Relaxed structures from a DFT study of Mg on Al's site next to Si on Al's site in Al2O3 (C2/m)

They can include metastable forms, forms that only their symmetry keeps from distorting, and reference structures, such as a clean host or a free molecule. Many lattices were held, and may come from another functional. Learned potentials proposed many of the starting structures, and made any amorphous part.

A supercell with the defect (38 Al, 1 Mg, 60 O and 1 Si atoms), relaxed in r2SCAN:
100
Lattice="4.5511 -7.275 5.4425 -4.5511 -7.275 -5.4425 2.7066 0 -10.9108" pbc="T T T"
Al -1.164 -7.278 -14.74
O -0.798 -7.272 -13.04
Al -1.084 -8.753 -11.892
Al -1.089 -5.857 -11.875
O 0.735 -11.741 -11.308
O 0.736 -8.643 -11.309
O 0.74 -5.796 -11.287
O 0.74 -2.916 -11.29
O -1.254 -7.262 -10.541
Mg 0.579 -10.194 -9.896
Al 0.585 -7.295 -9.905
Al 0.598 -4.364 -9.921
O 2.518 -13.002 -9.557
O 2.445 -7.296 -9.592
O 2.434 -4.363 -9.602
O 2.443 -1.447 -9.603
O 2.595 -10.274 -9.525
Si 3.404 -11.646 -9.272
Al 3.413 -8.727 -9.284
Al -2.527 -7.284 -9.286
Al 3.364 -5.824 -9.305
Al 3.377 -2.911 -9.31
O 0.271 -5.802 -8.787
O 0.273 -2.91 -8.783
O 0.231 -11.758 -8.717
O 0.242 -8.631 -8.721
O 3.793 -11.658 -7.676
O 3.784 -8.722 -7.575
O -2.131 -7.283 -7.577
O 3.755 -5.827 -7.602
O 3.793 -2.913 -7.614
Al 0.678 -11.653 -7.057
Al 0.684 -8.72 -7.059
Al 0.674 -5.826 -7.076
Al 0.679 -2.915 -7.068
O 1.642 -13.093 -6.761
O 1.63 -10.19 -6.798
O 1.62 -7.267 -6.752
O 1.608 -4.374 -6.797
O 1.61 -1.456 -6.794
Al 3.457 -7.256 -6.45
Al -2.442 -5.856 -6.452
Al 3.462 -4.356 -6.46
Al 3.456 -10.159 -6.438
Al -2.43 -8.745 -6.45
O -0.602 -11.64 -5.8
O -0.604 -8.733 -5.802
O 5.309 -7.278 -5.818
O -0.629 -5.806 -5.813
O -0.63 -2.935 -5.812
O 3.223 -2.917 -5.169
O 3.304 -11.631 -5.127
O 3.312 -8.729 -5.09
O -2.593 -7.277 -5.08
O 3.289 -5.843 -5.1
Al 5.15 -8.725 -4.469
Al 5.1 -5.799 -4.476
Al -0.757 -10.189 -4.447
Al -0.758 -7.284 -4.446
Al -0.739 -4.372 -4.433
O 1.089 -13.096 -4.114
O 1.093 -10.187 -4.125
O 1.077 -7.273 -4.123
O 1.079 -4.37 -4.121
O 1.076 -1.457 -4.126
Al 2.031 -2.913 -3.861
Al 2.029 -11.642 -3.834
Al 2.018 -8.724 -3.847
Al 2.022 -5.82 -3.837
O -1.058 -11.641 -3.31
O -1.068 -8.735 -3.314
O 4.876 -7.272 -3.343
O -1.068 -5.829 -3.308
O -1.076 -2.91 -3.314
O 2.396 -11.637 -2.101
O 2.436 -8.72 -2.142
O 2.421 -5.825 -2.13
O 2.426 -2.915 -2.144
Al -0.675 -11.65 -1.599
Al -0.68 -8.72 -1.602
Al 5.247 -7.266 -1.628
Al -0.656 -5.827 -1.602
Al -0.656 -2.911 -1.61
O 0.279 -13.104 -1.302
O 0.26 -10.183 -1.29
O 0.286 -7.277 -1.323
O 0.277 -4.367 -1.324
O 0.275 -1.456 -1.324
Al 2.104 -10.148 -1.015
Al 2.119 -7.263 -0.997
Al 2.121 -4.366 -1.004
O 3.954 -7.271 -0.374
O 1.971 -8.728 0.355
O 1.961 -5.82 0.366
O 1.962 -2.912 0.356
O 1.91 -11.665 0.482
Al 3.8 -8.728 0.99
Al 3.795 -5.817 0.995
O 3.476 -7.276 2.128
Al 3.882 -7.277 3.835

A supercell with the defect (38 Al, 1 Mg, 60 O and 1 Si atoms), relaxed in HSE06:
100
Lattice="4.5511 -7.275 5.4425 -4.5511 -7.275 -5.4425 2.7066 0 -10.9108" pbc="T T T"
Al -1.164 -7.277 -14.739
O -0.802 -7.272 -13.039
Al -1.085 -8.753 -11.893
Al -1.089 -5.859 -11.873
O 0.734 -11.743 -11.311
O 0.735 -8.642 -11.312
O 0.739 -5.795 -11.289
O 0.739 -2.916 -11.291
O -1.253 -7.262 -10.539
Mg 0.58 -10.194 -9.895
Al 0.586 -7.295 -9.904
Al 0.599 -4.364 -9.921
O 2.522 -13 -9.556
O 2.448 -7.298 -9.592
O 2.436 -4.363 -9.603
O 2.445 -1.446 -9.603
O 2.6 -10.275 -9.524
Si 3.405 -11.647 -9.27
Al 3.415 -8.728 -9.282
Al -2.528 -7.284 -9.286
Al 3.362 -5.825 -9.305
Al 3.375 -2.911 -9.309
O 0.276 -5.801 -8.788
O 0.278 -2.909 -8.784
O 0.234 -11.76 -8.717
O 0.247 -8.628 -8.72
O 3.791 -11.659 -7.676
O 3.781 -8.722 -7.573
O -2.136 -7.284 -7.576
O 3.75 -5.827 -7.601
O 3.789 -2.913 -7.613
Al 0.68 -11.654 -7.057
Al 0.685 -8.719 -7.059
Al 0.676 -5.825 -7.077
Al 0.681 -2.915 -7.068
O 1.642 -13.093 -6.758
O 1.628 -10.19 -6.797
O 1.619 -7.267 -6.751
O 1.607 -4.373 -6.796
O 1.609 -1.456 -6.793
Al -2.431 -8.746 -6.45
Al -2.443 -5.857 -6.452
Al 3.461 -4.355 -6.461
Al 3.455 -10.159 -6.437
Al 3.456 -7.256 -6.45
O -0.603 -11.64 -5.802
O -0.605 -8.733 -5.805
O 5.309 -7.278 -5.82
O -0.63 -5.806 -5.816
O -0.631 -2.935 -5.815
O 3.221 -2.917 -5.168
O 3.304 -11.63 -5.124
O 3.312 -8.73 -5.087
O -2.592 -7.276 -5.078
O 3.288 -5.843 -5.097
Al 5.151 -8.725 -4.469
Al 5.099 -5.799 -4.476
Al -0.757 -10.189 -4.447
Al -0.758 -7.284 -4.447
Al -0.739 -4.372 -4.433
O 1.09 -13.096 -4.114
O 1.093 -10.187 -4.125
O 1.077 -7.274 -4.124
O 1.079 -4.371 -4.122
O 1.076 -1.457 -4.127
Al 2.027 -2.913 -3.862
Al 2.027 -11.642 -3.834
Al 2.015 -8.724 -3.846
Al 2.019 -5.82 -3.837
O -1.054 -11.641 -3.311
O -1.064 -8.735 -3.315
O 4.882 -7.272 -3.344
O -1.063 -5.829 -3.309
O -1.07 -2.909 -3.315
O 2.39 -11.637 -2.1
O 2.431 -8.72 -2.142
O 2.415 -5.824 -2.13
O 2.42 -2.915 -2.145
Al -0.673 -11.651 -1.599
Al -0.679 -8.72 -1.603
Al 5.249 -7.266 -1.629
Al -0.655 -5.826 -1.602
Al -0.655 -2.911 -1.611
O 0.278 -13.105 -1.302
O 0.258 -10.182 -1.29
O 0.284 -7.277 -1.322
O 0.275 -4.366 -1.323
O 0.274 -1.456 -1.323
Al 2.103 -10.147 -1.016
Al 2.118 -7.262 -0.997
Al 2.119 -4.365 -1.005
O 3.953 -7.271 -0.377
O 1.972 -8.728 0.356
O 1.961 -5.82 0.368
O 1.962 -2.912 0.357
O 1.91 -11.666 0.488
Al 3.801 -8.728 0.989
Al 3.795 -5.817 0.995
O 3.479 -7.276 2.127
Al 3.883 -7.278 3.835

A supercell with the defect (38 Al, 1 Mg, 60 O and 1 Si atoms), relaxed in PBEsol:
100
Lattice="4.5511 -7.275 5.4425 -4.5511 -7.275 -5.4425 2.7066 0 -10.9108" pbc="T T T"
Al -1.161 -7.278 -14.739
O -0.782 -7.271 -13.038
Al -1.082 -8.751 -11.892
Al -1.088 -5.855 -11.876
O 0.737 -11.74 -11.3
O 0.738 -8.642 -11.301
O 0.741 -5.796 -11.279
O 0.741 -2.917 -11.282
O -1.256 -7.263 -10.551
Mg 0.578 -10.193 -9.895
Al 0.582 -7.292 -9.907
Al 0.595 -4.363 -9.921
O 2.51 -13.003 -9.556
O 2.44 -7.297 -9.589
O 2.43 -4.363 -9.599
O 2.439 -1.449 -9.6
O 2.588 -10.271 -9.525
Si 3.407 -11.646 -9.272
Al 3.42 -8.725 -9.282
Al -2.52 -7.285 -9.283
Al 3.368 -5.824 -9.303
Al 3.382 -2.911 -9.306
O 0.249 -5.801 -8.791
O 0.252 -2.911 -8.785
O 0.206 -11.757 -8.722
O 0.216 -8.63 -8.725
O 3.808 -11.658 -7.672
O 3.804 -8.722 -7.572
O -2.113 -7.282 -7.572
O 3.774 -5.827 -7.6
O 3.814 -2.913 -7.61
Al 0.671 -11.652 -7.061
Al 0.677 -8.72 -7.063
Al 0.668 -5.826 -7.079
Al 0.675 -2.915 -7.069
O 1.644 -13.091 -6.765
O 1.631 -10.189 -6.805
O 1.623 -7.268 -6.756
O 1.613 -4.375 -6.801
O 1.615 -1.456 -6.798
Al 3.464 -4.357 -6.459
Al 3.456 -10.16 -6.44
Al -2.428 -8.744 -6.448
Al 3.459 -7.258 -6.45
Al -2.441 -5.854 -6.45
O -0.601 -11.64 -5.791
O -0.602 -8.733 -5.794
O 5.311 -7.278 -5.81
O -0.626 -5.805 -5.804
O -0.627 -2.936 -5.803
O 3.223 -2.917 -5.176
O 3.302 -11.631 -5.137
O 3.31 -8.729 -5.098
O -2.594 -7.277 -5.087
O 3.287 -5.843 -5.109
Al 5.147 -8.727 -4.47
Al 5.101 -5.8 -4.477
Al -0.758 -10.189 -4.447
Al -0.759 -7.282 -4.447
Al -0.738 -4.372 -4.433
O 1.087 -13.097 -4.11
O 1.09 -10.188 -4.122
O 1.074 -7.272 -4.119
O 1.078 -4.37 -4.116
O 1.074 -1.459 -4.12
Al 2.04 -2.913 -3.857
Al 2.036 -11.643 -3.833
Al 2.022 -8.724 -3.844
Al 2.03 -5.819 -3.833
O -1.076 -11.641 -3.313
O -1.086 -8.734 -3.317
O 4.858 -7.273 -3.346
O -1.088 -5.828 -3.31
O -1.095 -2.911 -3.316
O 2.414 -11.638 -2.098
O 2.457 -8.721 -2.139
O 2.44 -5.826 -2.126
O 2.445 -2.915 -2.139
Al -0.679 -11.65 -1.602
Al -0.684 -8.721 -1.604
Al 5.242 -7.266 -1.63
Al -0.659 -5.828 -1.603
Al -0.66 -2.911 -1.612
O 0.281 -13.103 -1.304
O 0.263 -10.183 -1.294
O 0.29 -7.279 -1.325
O 0.281 -4.367 -1.326
O 0.279 -1.455 -1.326
Al 2.106 -10.151 -1.013
Al 2.122 -7.265 -0.996
Al 2.123 -4.366 -1.002
O 3.957 -7.272 -0.364
O 1.97 -8.728 0.347
O 1.961 -2.912 0.349
O 1.96 -5.82 0.36
O 1.909 -11.664 0.467
Al 3.8 -8.729 0.99
Al 3.794 -5.817 0.995
O 3.457 -7.277 2.125
Al 3.877 -7.277 3.833

A supercell with the defect (38 Al, 1 Mg, 60 O and 1 Si atoms), relaxed in RPBE:
100
Lattice="4.5511 -7.275 5.4425 -4.5511 -7.275 -5.4425 2.7066 0 -10.9108" pbc="T T T"
Al -1.161 -7.278 -14.739
O -0.765 -7.272 -13.043
Al -1.077 -8.752 -11.896
Al -1.084 -5.856 -11.88
O 0.742 -11.738 -11.297
O 0.743 -8.646 -11.297
O 0.745 -5.796 -11.278
O 0.745 -2.917 -11.281
O -1.261 -7.264 -10.552
Mg 0.575 -10.193 -9.891
Al 0.577 -7.293 -9.901
Al 0.591 -4.363 -9.917
O 2.506 -13.003 -9.552
O 2.437 -7.298 -9.583
O 2.428 -4.363 -9.594
O 2.436 -1.448 -9.595
O 2.583 -10.27 -9.523
Si 3.406 -11.645 -9.273
Al 3.42 -8.726 -9.283
Al -2.52 -7.285 -9.282
Al 3.368 -5.825 -9.303
Al 3.382 -2.911 -9.306
O 0.233 -5.801 -8.785
O 0.237 -2.911 -8.78
O 0.19 -11.755 -8.717
O 0.2 -8.632 -8.72
O 3.821 -11.657 -7.677
O 3.819 -8.722 -7.578
O -2.099 -7.281 -7.577
O 3.791 -5.828 -7.605
O 3.83 -2.913 -7.615
Al 0.67 -11.652 -7.062
Al 0.676 -8.72 -7.064
Al 0.668 -5.826 -7.079
Al 0.675 -2.915 -7.069
O 1.646 -13.091 -6.771
O 1.633 -10.189 -6.811
O 1.625 -7.268 -6.762
O 1.616 -4.375 -6.807
O 1.617 -1.456 -6.803
Al -2.424 -8.744 -6.452
Al 3.463 -7.257 -6.455
Al -2.437 -5.854 -6.455
Al 3.469 -4.357 -6.463
Al 3.459 -10.159 -6.444
O -0.596 -11.64 -5.79
O -0.597 -8.733 -5.793
O 5.316 -7.277 -5.808
O -0.621 -5.805 -5.803
O -0.622 -2.935 -5.802
O 3.22 -2.917 -5.177
O 3.297 -11.631 -5.138
O 3.305 -8.729 -5.1
O -2.599 -7.276 -5.088
O 3.282 -5.842 -5.111
Al 5.142 -8.727 -4.465
Al 5.095 -5.799 -4.472
Al -0.762 -10.189 -4.442
Al -0.763 -7.282 -4.442
Al -0.741 -4.372 -4.428
O 1.085 -13.097 -4.106
O 1.088 -10.188 -4.117
O 1.072 -7.272 -4.114
O 1.077 -4.369 -4.111
O 1.072 -1.459 -4.116
Al 2.041 -2.913 -3.857
Al 2.037 -11.643 -3.833
Al 2.022 -8.724 -3.844
Al 2.03 -5.819 -3.833
O -1.092 -11.641 -3.309
O -1.101 -8.734 -3.312
O 4.841 -7.274 -3.341
O -1.1 -5.828 -3.305
O -1.108 -2.91 -3.311
O 2.43 -11.637 -2.104
O 2.473 -8.721 -2.144
O 2.453 -5.827 -2.13
O 2.461 -2.915 -2.144
Al -0.679 -11.649 -1.602
Al -0.684 -8.722 -1.604
Al 5.241 -7.266 -1.63
Al -0.659 -5.828 -1.602
Al -0.659 -2.911 -1.611
O 0.284 -13.103 -1.31
O 0.266 -10.183 -1.299
O 0.293 -7.279 -1.33
O 0.284 -4.367 -1.33
O 0.281 -1.455 -1.33
Al 2.111 -10.151 -1.018
Al 2.126 -7.265 -1
Al 2.127 -4.366 -1.006
O 3.961 -7.272 -0.362
O 1.965 -8.729 0.346
O 1.956 -2.912 0.348
O 1.955 -5.821 0.359
O 1.904 -11.664 0.465
Al 3.796 -8.729 0.995
Al 3.79 -5.817 1
O 3.442 -7.277 2.13
Al 3.877 -7.276 3.834
